Compound & Space group & Functional & Remark & Bulk modulus [GPa] \\
\hline
hexagonal U$_3$FePt$_2$Ga$_3$ & P-6, #174 & PET-OMat-S (machine-learned potential) & - & 123 \\
Rb2KCu3AsP & R3m & r²SCAN & - & 26 \\
tetragonal CaCoSb$_2$ & P4/nmm, #129 & GGA-PBEsol & - & 57 \\
monoclinic Ag$_2$InGaGeO$_6$ & C2, #5 & r²SCAN & - & 107 \\
tetragonal CrRh & P4/mmm, #123 & GGA-PBEsol & - & 291 \\
monoclinic CaP$_2$ & P2$_1$/m, #11 & r²SCAN & doubtful: the cells may differ in a second way, such as a distortion that only some of them made, so their differences needn't come from the stated change & 59 \\
TiSn2S4Te2 & Cm & rVV10 & - & 33 \\
rhombohedral Mn$_3$Cr$_3$Fe$_5$Si$_5$ & R3m, #160 & MACE-MPA-0 (machine-learned potential) & - & 179 \\
trigonal La$_2$AgIn$_3$ & P3m1, #156 & GGA-PBEsol & - & 61 \\
Hf6GaBi2 & P-62m & r²SCAN & - & 115 \\
monoclinic ordered Hf$_{1.25}$Zr$_{0.75}$N & Cm, #8 & GGA-PBEsol & - & 173 \\
hexagonal Ti$_3$Ni$_3$Ge$_2$Si & P-62m, #189 & PET-OMat-S (machine-learned potential) & - & 158 \\
rhombohedral Ga$_4$Bi$_3$SbS$_8$ & R-3m, #166 & PET-OMat-S (machine-learned potential) & - & 51 \\
Ta12Sn3Au & Fm-3 & PET-MAD-S 1.6 (machine-learned potential) & - & 151 \\
In4AlP4Sb & Imm2 & GGA-PBEsol & - & 64 \\
cubic GaFe$_3$N$_4$ & P-43m, #215 & GGA-PBEsol & - & 256 \\
cubic Hg$_3$PbTe$_4$ & Pm-3m, #221 & r²SCAN & - & 48 \\
rhombohedral In$_3$Al$_2$PSb$_4$ & R3m, #160 & PET-MAD-S 1.6 (machine-learned potential) & - & 49 \\
hexagonal W$_2$MoCrN$_4$ & P-6m2, #187 & GGA-PBEsol & - & 392 \\
cubic Sr$_8$N$_4$O & F-43m, #216 & vdW-DF-cx & - & 47 \\
Y2Ag2Te3S & Cm & PET-OMat-S (machine-learned potential) & - & 44 \\
orthorhombic MnAg$_3$Pt$_5$ & Imm2, #44 & PET-OMat-S (machine-learned potential) & - & 154 \\
ZrTi5N & Cm & PET-OMat-S (machine-learned potential) & - & 120 \\
orthorhombic SrSO$_2$ & Aea2, #41 & r²SCAN & - & 60 \\